Calculated properties

- w-boron monoarsenide, -3% uniaxial strain along [0001]: GFN1-xTB (tight binding) E_strained − E_unstrained 15.64 meV/atom, uniaxial tensile stress (negative in compression) -13.12 GPa
- B2 AuMg, +1.5% biaxial strain in the (001) plane: HSE (remark: doubtful: the k-mesh, or the interpolation on it, may be too coarse) E_strained − E_unstrained 2.938 meV/atom, average in-plane stress (σ_xx + σ_yy)/2 (tensile > 0) 2.015 GPa